Calculated properties

With HSE06 on r2SCAN geometries, we obtain for an O atom (bonded to 1 In, 2 Ga and 1 Zn; 3.16 Å from the defect) at interstitial H (charge -1; as a hydroxyl; nearest metals Ga at 2.3 Å, In at 2.6 Å, In at 2.7 Å, Ga at 2.7 Å and In at 2.9 Å) in amorphous indium gallium zinc oxide with an atomic ratio of In:Ga:Zn = 2:2:1 (remark: such values missed their lab check; a learned potential made the glass; the structure isn't a minimum in HSE06; metals trap two of the electrons, and in HSE06 such forms are almost never as stable as charge +1) a ¹⁷O quadrupole coupling C_Q (eQV_zz/h) of 2.94 MHz.

Calculations on an H atom (neighbours Zn at 1.78 Å (which has 4 O), Zn at 1.81 Å (3 O), Zn at 1.98 Å (4 O); nearest O at 2.46 and 2.54 Å) at interstitial H (charge 0; as H on metal; nearest metals Zn at 1.8 Å, Zn at 1.8 Å, Zn at 2.0 Å, Zn at 2.6 Å and Ga at 2.8 Å) in amorphous Ga-Zn oxide (Ga:Zn = 1:2) with r²SCAN (remark: a learned potential made the glass; the structure isn't a minimum in HSE06; this form is never the stable one in HSE06) yield a ¹H Fermi contact hyperfine coupling of 572 MHz, a ¹H hyperfine interaction along the principal axis of weakest coupling of 570 MHz, a middle eigenvalue of the ¹H hyperfine matrix (ordered by magnitude) of 571 MHz and an A_max(¹H) (hyperfine principal value of largest magnitude) of 573 MHz.

With r2SCAN+rVV10, we obtain for the reaction InCH3(g) → InCH3* (adsorption of a growth species) on clean Si(001)-2×1, with its top layer of Ge (2.36 nm² cell) (remark: not checked against measurements) an adsorption energy (negative if bound) of -2.16 eV.

With scalar-relativistic CCSD(T), we obtain for an isolated pair of neutral Ne and Na atoms (lowest electronic state found, relative to the separate atoms) (remark: not checked against measurements) a V(r = 0.8 Å) of 83.84 eV, a V(r = 0.9 Å) of 56.68 eV, a V(r = 1 Å) of 35.10 eV, a V(r = 1.1 Å) of 21.48 eV, a V(r = 1.2 Å) of 13.16 eV and a V(r = 1.3 Å) of 8.100 eV.

Calculations on lanthanum- and aluminum-doped Pca2_1 ZrO2 with the two dopants on 3.12% and 3.12% of the cation sites respectively and 1.56% of the O sites vacant for charge compensation (zero pressure, one Zr30LaAlO63 SQS) with r2SCAN+rVV10 yield an average effective coordination number of La of 6.3, a mean interatomic distance from La to its bonded neighbors of 2.414 Å, an average effective coordination number of Zr of 6.7, a mean interatomic distance from Zr to its bonded neighbors of 2.143 Å, an average effective coordination number of Al of 4.7 and a mean interatomic distance from Al to its bonded neighbors of 1.902 Å.

Calculations on the reaction Rh(EtCp)(chd)(g) + 9/2 CH3CH(CH3)OH(g) → Rh(s) + 9/2 CH3C(CH3)O(g) + 13/2 C2H4(g) (chd: 1,3-cyclohexadiene) with ωB97M-V with measured sublimation enthalpies (remark: this method missed its lab check) yield a ΔH(298 K) of reaction of 3.90 eV.

With r²SCAN, we obtain for a freestanding 0.62-nm-thick (111)-oriented thin film of cubic Cu [Fm-3m] (3 layers of atoms, upper face decorated with ordered fluorine adatoms (9 nm⁻²), J ∥ [10-1], T = 300 K, decomposed by projected weight in spheres around the atoms) a proportion of the total ballistic conductance G_bal in the fluorine adlayer of 4.1 %, a fraction of the ballistic conductance carried by layer 1 from the top of 30.2 %, a fraction of the ballistic conductance carried by layer 2 from the top of 32.2 % and a fraction of the ballistic conductance carried by layer 3 from the top of 33.5 %.

Calculations on Ge-H bond cleavage in GeH2(SiH3)-H (a cluster model of SiGe) by F⁻ in aqueous solution (direct mechanism with no adduct intermediate, 3 additional explicit waters, etchant concentration 1 mol/L) with LC-ωPBE-D3(BJ)/SMD//B3LYP-D4 (remark: this method missed its lab check; the change with temperature is unreliable; ωB97M-V's barriers for Ge and SiGe are far above those from measured etch rates) yield a decadic logarithm of the Eyring–Polanyi rate per bond in s⁻¹ at 80 °C with etchant at 1 mol dm⁻³ of -16.2.

With scalar-relativistic LDA, we obtain for an isolated Se⁰–Te⁰ atom pair (lowest-energy state found, zero impact parameter, as a function of c.m. collision energy) (remark: not checked against measurements) an internuclear separation at closest approach for E = 1 eV of 1.836 Å, an internuclear separation at closest approach for E = 3 eV of 1.777 Å, an internuclear separation at closest approach for E = 10 eV of 1.643 Å, an internuclear separation at closest approach for E = 30 eV of 1.443 Å, an internuclear separation at closest approach for E = 100 eV of 1.165 Å and an internuclear separation at closest approach for E = 300 eV of 0.915 Å.

With r²SCAN, we obtain for hexagonal Ru7B3 [P6_3mc] (after r2SCAN structural relaxation) a G/A (ballistic) across (0001) of 0.557 ×10¹⁵ S/m², a G/A (ballistic) across (10-10) of 0.454 ×10¹⁵ S/m², a G/A (ballistic) across (11-20) of 0.456 ×10¹⁵ S/m² and a G/A (ballistic) across (10-11) of 0.545 ×10¹⁵ S/m².

With r²SCAN, we obtain for layered hexagonal phase of GaN containing calcium at 8.33% and tantalum at 4.17% of the cation sites, constrained to stay flat (zero pressure, one Ga42Ca4Ta2N48 SQS) (remark: not checked against measurements) an a of 3.376 Å and a c-axis lattice constant of 4.716 Å.

Calculations on tetragonal BaOs2P2 [I4/mmm] (after r2SCAN structural relaxation) with r2SCAN + SOC yield a mean Fermi velocity v_F of 5.00 ×10⁵ m/s.

With RPBE//rev-vdW-DF2, we obtain for F atom transfer from adsorbed NbF2 to the Si-terminated NbSi2(10-12) surface, leaving NbF* (remark: the surface itself rearranges; the saddle has no imaginary mode on a rigid slab) an activation energy (E_a) relative to the adsorbed reactant state of 0.39 eV.

With HSE06 on r2SCAN geometries, we obtain for an O atom (bonded to 1 In and 2 Ga at 1.81 to 2.10 Å) in a-InGaO (In:Ga = 1:1) (quenched sample no. 3, free of defects) (remark: such values missed their lab check; a learned potential made the glass; the sign means little, as η is near 1) a ¹⁷O quadrupole coupling C_Q (eQV_zz/h) of 3.35 MHz.

With PBE0-D3(BJ)//ωB97X-D3(BJ), we obtain for the gas-phase reaction MoCl5 + Si(OH)(OSiH3)3 → Mo(OSi(OSiH3)3)Cl4 + HCl (second reactant: a molecular model of a lone silanol; surface modeled: silica) (remark: not checked against measurements) an enthalpy of activation at 298 K (doublet pathway, from separated reactants) of -9.6 kJ mol⁻¹.

Calculations on the reaction S (adatom) + Sb (top layer) → S (top layer) + Sb (adatom) (incorporation of an adatom) on clean Si(001)-(2×1) surface with Sb as the topmost atomic layer (2.36 nm² supercell) with r2SCAN+rVV10 yield a mean S–host bond length (S as an adatom) of 2.46 Å and a bond length averaged over the top-layer S atom's bonds to the host lattice of 2.33 Å.